K2C3O3N3H (space group Cmcm) by DFT-r2SCAN → energy separation ΔE to the next valence band 0.03 eV
ZnK2PH (space group P21/m) by DFT-r2SCAN → energy separation ΔE to the next valence band 0.00 eV
Zn2FeCaH8 (space group P-3) by DFT-r2SCAN → energy separation ΔE to the next valence band 0.00 eV
Cu3PSe4 (space group I-42m) by DFT-r2SCAN → energy separation ΔE to the next valence band 0.00 eV
La2SiO4(CO3) (space group P-1) by DFT-r2SCAN → energy separation ΔE to the next valence band 0.15 eV
C6H4LiNO3 (space group C2/c) by r²SCAN+rVV10 → energy separation ΔE to the next valence band 0.00 eV
Mg3PtO8B2 (space group C2/m) by DFT-r2SCAN → energy separation ΔE to the next valence band 0.19 eV
CdNa2Se2 (space group P3m1) by r²SCAN+rVV10 → energy separation ΔE to the next valence band 0.02 eV
Rb3K2AuSb2 (space group R-3m) by r²SCAN+rVV10 → energy separation ΔE to the next valence band 0.00 eV
Li2NaSbBr6 (space group R3) by r²SCAN+rVV10 → energy separation ΔE to the next valence band 0.70 eV
AcTlO3 (space group P21/m) by DFT-r2SCAN → energy separation ΔE to the next valence band 0.03 eV
Sn2PdBa3O9 (space group P-3m1) by DFT-r2SCAN → energy separation ΔE to the next valence band 0.00 eV